Simulation summary

When As1 O1 Ru1 Th1 [P4/nmm] is calculated with GGA-PBEsol, the logarithmically averaged phonon energy ħω_log is 15.1 meV, the London penetration depth λ<sub>L</sub> in the clean limit is 117 nm, the superconducting coherence length in the clean limit is 16 nm, the Fermi-surface variation of the superconducting energy gap Δ is 22 % and the electron–phonon coupling constant times mean square phonon energy is 432 meV².
When YPd3S4 [Pm-3n] (spin-orbit: if heavy) is calculated with r²SCAN, the logarithmically averaged phonon energy ħω_log is 13.4 meV, the defect-free London length λ<sub>L</sub> calculated with r2SCAN, including the spin-orbit correction if any is 97 nm, the clean-limit coherence length (r2SCAN, with any SOC correction) is 129 nm, the relative spread of the superconducting gap over the Fermi surface (r2SCAN, with any SOC correction) is 38 % and the product λ⟨ω²⟩ of EPC constant and mean square phonon frequency in r2SCAN, with any SOC correction is 234 meV².
We ran GGA-PBEsol on Sc1 Te1 [P4/nmm] and found that its logarithmically averaged phonon energy ħω_log is 11.5 meV, its London penetration depth λ<sub>L</sub> in the clean limit is 64 nm, its superconducting coherence length in the clean limit is 1278 nm and its electron–phonon coupling constant times mean square phonon energy is 99 meV².
We ran r²SCAN on L12 LiAl<sub>3</sub> (spin-orbit: if heavy) and found that its logarithmically averaged phonon energy ħω_log is 27.0 meV, its defect-free London length λ<sub>L</sub> calculated with r2SCAN, including the spin-orbit correction if any is 26 nm, its clean-limit coherence length (r2SCAN, with any SOC correction) is 4294 nm and its product λ⟨ω²⟩ of EPC constant and mean square phonon frequency in r2SCAN, with any SOC correction is 343 meV².
When Al2 Sc1 [P6<sub>3</sub>/mmc] is calculated with r²SCAN, the logarithmically averaged phonon energy ħω_log is 26.3 meV and the electron–phonon coupling constant times mean square phonon energy in r2SCAN is 208 meV².
When CaNb2CN2 [P63/mmc] is calculated with GGA-PBEsol, the logarithmically averaged phonon energy ħω_log is 28.1 meV, the London penetration depth λ<sub>L</sub> in the clean limit is 72 nm, the superconducting coherence length in the clean limit is 148 nm, the Fermi-surface variation of the superconducting energy gap Δ is 23 % and the electron–phonon coupling constant times mean square phonon energy is 841 meV².
We ran r²SCAN on LaZn2 [Imma] and found that its logarithmically averaged phonon energy ħω_log is 9.1 meV, its defect-free London length λ<sub>L</sub> with the r2SCAN functional is 75 nm, its ξ<sub>0</sub> (clean limit, r2SCAN) is 37 nm, its r2SCAN superconducting gap anisotropy on the Fermi surface is 30 % and its electron–phonon coupling constant times mean square phonon energy in r2SCAN is 119 meV².
We ran r²SCAN on Ag1 Be2 Cu3 [Imm2] (spin-orbit: if heavy) and found that its logarithmically averaged phonon energy ħω_log is 20.8 meV, its defect-free London length λ<sub>L</sub> calculated with r2SCAN, including the spin-orbit correction if any is 37 nm, its clean-limit coherence length (r2SCAN, with any SOC correction) is 7542 nm and its product λ⟨ω²⟩ of EPC constant and mean square phonon frequency in r2SCAN, with any SOC correction is 340 meV².